DFT results

We ran DFT-r2SCAN on the (110) surface of TlHfO(AsO4) (#76) and found that its ionization potential is 6.35 eV. We ran r2SCAN+rVV10 on Ti3SnO (#221) and found that its largest atomic moment is 0.61 μB, its magnetisation is 0.51 T, its size of the spin polarisation at Fermi level is 12 % and its lead of parallel spins over the best other order is 29 meV per magnetic atom. We ran HISS on Mg2ZnO3 (#139) and found that its calculated band gap by HISS is 5.40 eV and its calculated excess of the least direct gap over the band gap by HISS is 0.97 eV. We ran r2SCAN+rVV10 on the CdBeS2 (110) surface (#33) and found that its surface energy is 0.63 J/m2. When Y6Zr3N8F2 (#166) is calculated with DFT (LDA), the magnetic moment is 0.00 μB/atom. We ran RPBE on the YOs2B2 (001) surface (#139) and found that its adsorption energy of N by RPBE is -0.51 eV. We ran derived from HSE06, and from the study of doping limits (r2SCAN+rVV10, against HSE06's band edges) on NaSbO2 (sodium antimonite) (#15) and found that its span between the two doping limits is 1.43 eV. When Na4YSb3Te8 (#212) is calculated with DFT-r2SCAN, the shear modulus is 20 GPa and the Young's modulus is 50 GPa. We ran DFT-r2SCAN on BaCoGaGe2 (I4mm) and found that its density is 6.59 g/cm³, its energy above competing phases is 160 meV/atom, its cohesive energy is 3.77 eV/atom and its states at Fermi level is 0.57 per eV per atom. We ran DFT-r2SCAN on YFe11Ga (#129) and found that its bulk modulus is 120 GPa. We ran DFT-r2SCAN on CrZr2VN4 (#8) and found that its largest atomic moment is 2.29 μB, its magnetisation is 0.31 T and its size of the spin polarisation at Fermi level is 75 %. When BaSc4Ru4 (#139) is calculated with DFT-r2SCAN, the density is 6.67 g/cm³, the energy above competing phases is 195 meV/atom, the cohesive energy is 5.12 eV/atom and the states at Fermi level is 0.61 per eV per atom. We ran DFT-r2SCAN on the Ca3CrN3 (10-12) surface (#176) (NM calculation) and found that its work function is 2.52 eV. We ran DFT-HSE06 on VS2 (vanadium disulfide) (#190) and found that its calculated least direct gap is 0.97 eV. We ran DFT-PBEsol on the Li18BeZn5P3 (11-21) surface (#157) and found that its surface energy is 0.80 J/m2. When ordered Sn0.75Ge0.25O2 (#10) is calculated with the study of doping limits (r2SCAN, against HSE06's band edges), the p-type doping limit above the valence-band top is 1.11 eV and the n-type doping limit below the conduction-band bottom is -2.05 eV. When the Os4PbSb12 (110) surface (#204) is calculated with DFT-r2SCAN, the surface energy is 0.87 J/m2. We ran DFT-r2SCAN on the V5B6 (018) surface (#51) and found that its surface energy is 3.60 J/m2. When LaAlN2 (Pmmn) is calculated with r2SCAN+rVV10, the formation energy is -1.57 eV/atom. When the (001) surface of Na2SO4 (Fddd) is calculated with DFT-r2SCAN (remark: about 2.1 eV less on a face of like energy), the semilocal ionisation energy is 7.49 eV and the semilocal electron affinity is 1.52 eV. When the Co6Zn2CN (001) surface (#123) is calculated with DFT-r2SCAN, the adsorption energy of O by r2SCAN is -0.46 eV. We ran r2SCAN+rVV10 on the (21-31) surface of PtOsP8F24 (R3m) and found that its surface energy is 0.12 J/m2. We ran r2SCAN+U on CmTi2O6 (#12) and found that its shear modulus is 67 GPa and its Young's modulus is 173 GPa. We ran r2SCAN+rVV10, against HSE06's band edges on H_{i} in MgBe2Te2Se (#156) and found that its defect's donor level, below the conduction-band bottom is 2.54 eV, its defect's acceptor level, above the valence-band top is 0.55 eV, its defect's deepest level, from the nearer band edge is 0.55 eV and its formation energy of interstitial H⁺ at the valence-band top is 1.43 eV.